DFT results

When In₆Ni₆Ca (space group Immm, no. 71) is calculated with r²SCAN, the average Bader volume of Ca is 12.8 Å^3, the average Bader volume of Ni is 14.3 Å^3 and the average Bader volume of In is 19.1 Å^3. When Rh₅Mn₂GeB₂ (space group P4/mbm, no. 127) is calculated with r²SCAN, the average Bader volume of Mn is 10.8 Å^3, the average Bader volume of Rh is 15.5 Å^3, the average Bader volume of Ge is 12.3 Å^3 and the average Bader volume of B is 6.9 Å^3. We ran r²SCAN on Fe₆TaHf₅ (space group Cmmm, no. 65) and found that its average Bader volume of Hf is 13.8 Å^3, its average Bader volume of Ta is 15.6 Å^3 and its average Bader volume of Fe is 16.4 Å^3. When Al₂NiFe (space group P4/mmm, no. 123) is calculated with r²SCAN, the average Bader volume of Fe is 18.5 Å^3, the average Bader volume of Ni is 17.2 Å^3 and the average Bader volume of Al is 5.7 Å^3. We ran r²SCAN on Bi₃GaZr₅ (space group P6₃/mcm, no. 193) and found that its average Bader volume of Zr is 17.3 Å^3, its average Bader volume of Ga is 21.4 Å^3 and its average Bader volume of Bi is 30.9 Å^3. When Zn₂Ag₂Ba₃Sb₄ (space group P3̄m1, no. 164) is calculated with r²SCAN+rVV10, the average Bader volume of Ba is 28.3 Å^3, the average Bader volume of Ag is 25.8 Å^3, the average Bader volume of Zn is 19.9 Å^3 and the average Bader volume of Sb is 39.2 Å^3. When CuSc₂La (space group P4/mmm, no. 123) is calculated with r²SCAN, the average Bader volume of La is 35.2 Å^3, the average Bader volume of Sc is 16.2 Å^3 and the average Bader volume of Cu is 27.3 Å^3. We ran r²SCAN+rVV10 on NaTcCl5 (space group C2/c) and found that its average Bader volume of Na is 10.2 Å^3, its average Bader volume of Tc is 12.5 Å^3 and its average Bader volume of Cl is 28.9 Å^3. When NiMgNaAtO₆ (space group P312, no. 149) is calculated with r²SCAN+U, the average Bader volume of Na is 10.1 Å^3, the average Bader volume of Mg is 4.5 Å^3, the average Bader volume of Ni is 9.1 Å^3, the average Bader volume of At is 11.6 Å^3 and the average Bader volume of O is 16.6 Å^3. When Zr2Ta3Mo (space group R-3m) is calculated with r²SCAN, the average Bader volume of Zr is 16.1 Å^3, the average Bader volume of Ta is 21.3 Å^3 and the average Bader volume of Mo is 22.2 Å^3. When Ti4V2Mo (space group R-3m) is calculated with r²SCAN, the average Bader volume of Ti is 12.8 Å^3, the average Bader volume of V is 17.4 Å^3 and the average Bader volume of Mo is 26.3 Å^3. When RbSrAlF6 (space group Imma) is calculated with r²SCAN, the average Bader volume of Rb is 27.1 Å^3, the average Bader volume of Sr is 16.6 Å^3, the average Bader volume of Al is 3.0 Å^3 and the average Bader volume of F is 15.7 Å^3.